DFT-r2SCAN gives the zirconium titanium nitride ZrTi2N4 [Fd-3m, #227] a crystal density of 4.94 g/cm3, an E_compound − E_competing phases of 116 meV/atom and an E_coh per atom of 6.51 eV/atom.
r2SCAN+rVV10 predicts that Bi4SeS5 [P21/m, #11] has a crystal density of 6.98 g/cm3, an E_compound − E_competing phases of 6 meV/atom and an E_coh per atom of 3.27 eV/atom.
DFT-r2SCAN gives the samarium molybdenum carbide Sm2Mo2C3 [P21/c, #14] a crystal density of 8.14 g/cm3, an E_compound − E_competing phases of 19 meV/atom and a total DOS at the Fermi energy of 0.33 per eV per atom.
DFT-PBEsol predicts that the scandium hafnium nitride Sc4HfN4 [I4/m, #87] has a crystal density of 6.10 g/cm3, an E_compound − E_competing phases of 34 meV/atom and a total DOS at the Fermi energy of 0.27 per eV per atom.
As measured, Pd9Te4 (P21/c) has a density of 10.25 g/cm³ (telluropalladinite, directly measured, synthetic sample). DFT-r2SCAN predicts that Pd9Te4 [P21/c] has a crystal density of 10.29 g/cm3, an E_compound − E_competing phases of 7 meV/atom, an E_coh per atom of 3.85 eV/atom and a total DOS at the Fermi energy of 0.36 per eV per atom.
In experiments on BaNb2O6 (orthorhombic), the density is 5.44 g/cm³ (298 K). DFT-r2SCAN predicts that the barium niobium oxide BaNb2O6 [Pmma, #51] has a crystal density of 5.48 g/cm3, an E_compound − E_competing phases of 36 meV/atom and an E_coh per atom of 6.61 eV/atom.
DFT-r2SCAN gives the Sr-Ni-Ga compound SrNi2Ga2 [I4/mmm, #139] a crystal density of 6.30 g/cm3, an E_compound − E_competing phases of 49 meV/atom, an E_coh per atom of 3.75 eV/atom and a total DOS at the Fermi energy of 0.68 per eV per atom.
DFT-r2SCAN gives YSb3Te6 [R3m, #160] a crystal density of 5.90 g/cm3, an E_compound − E_competing phases of 15 meV/atom and an E_coh per atom of 3.04 eV/atom.
DFT-r2SCAN gives the Sr-Cu-Sn compound Sr2CuSn3 [Fmmm, #69] a crystal density of 5.55 g/cm3, an E_compound − E_competing phases of 11 meV/atom, an E_coh per atom of 3.44 eV/atom and a total DOS at the Fermi energy of 0.20 per eV per atom.
As measured, YAl2 (Fd-3m) has a density of 3.933 g/cm³ (X-ray density). DFT-r2SCAN predicts that YAl2 [I41/amd] has a crystal density of 3.50 g/cm3, an E_compound − E_competing phases of 126 meV/atom, an E_coh per atom of 4.22 eV/atom and a total DOS at the Fermi energy of 0.59 per eV per atom.
DFT-r2SCAN predicts that the iridium boride Ir2B3 [P63/mmc, #194] has a crystal density of 13.63 g/cm3, an E_compound − E_competing phases of 64 meV/atom, an E_coh per atom of 6.71 eV/atom and a total DOS at the Fermi energy of 0.21 per eV per atom.
DFT-r2SCAN predicts that La17Sc6CrO36 [P1] has a crystal density of 5.56 g/cm3, an E_compound − E_competing phases of 84 meV/atom and an E_coh per atom of 6.91 eV/atom.
r2SCANh gives Zn8InGa15O32 [R-3m] a crystal density of 6.28 g/cm3 and an E_compound − E_competing phases of 8 meV/atom.
DFT-r2SCAN gives the cobalt phosphide Co3P [I-4, #82] a crystal density of 8.11 g/cm3, an E_compound − E_competing phases of 84 meV/atom, an E_coh per atom of 4.65 eV/atom and a total DOS at the Fermi energy of 0.56 per eV per atom.
DFT-r2SCAN predicts that Zr2ON2 [Ibca] has a crystal density of 5.77 g/cm3, an E_compound − E_competing phases of 11 meV/atom and an E_coh per atom of 7.15 eV/atom.
DFT-r2SCAN gives LaPd6Cu6 [Immm] a crystal density of 10.15 g/cm3, an E_compound − E_competing phases of -1 meV/atom, an E_coh per atom of 4.32 eV/atom and a total DOS at the Fermi energy of 0.29 per eV per atom.
r2SCAN+rVV10 gives TlLa2I2 [R-3m] a crystal density of 6.29 g/cm3, an E_compound − E_competing phases of 38 meV/atom, an E_coh per atom of 3.93 eV/atom and a total DOS at the Fermi energy of 0.49 per eV per atom.
r2SCAN+rVV10 predicts that the silver magnesium aluminum selenide AgMg2AlSe4 [I-42m, #121] has a crystal density of 4.12 g/cm3, an E_compound − E_competing phases of 10 meV/atom and an E_coh per atom of 3.75 eV/atom.
r2SCAN+U predicts that hexagonal FeInO3 has a crystal density of 6.14 g/cm3 and an E_compound − E_competing phases of 11 meV/atom.
DFT-r2SCAN predicts that V2GaN [P63/mmc] has a crystal density of 6.60 g/cm3, an E_compound − E_competing phases of -6 meV/atom, an E_coh per atom of 5.09 eV/atom and a total DOS at the Fermi energy of 0.68 per eV per atom.
DFT-r2SCAN predicts that the lanthanum bismuth oxide La3BiO6 [R-3, #148] has a crystal density of 6.61 g/cm3, an E_compound − E_competing phases of 54 meV/atom and an E_coh per atom of 6.16 eV/atom.
r2SCAN+rVV10 gives Li2TeCl6 [P321, #150] a crystal density of 2.90 g/cm3, an E_compound − E_competing phases of 21 meV/atom and an E_coh per atom of 2.87 eV/atom.
DFT-r2SCAN gives Ni5GeAs [P4/mmm] a crystal density of 8.78 g/cm3, an E_compound − E_competing phases of 11 meV/atom, an E_coh per atom of 4.52 eV/atom and a total DOS at the Fermi energy of 0.60 per eV per atom.
r2SCAN+U predicts that the barium vanadium oxide BaV10O15 [Cmce, #64] has a crystal density of 5.24 g/cm3 and an E_compound − E_competing phases of -23 meV/atom.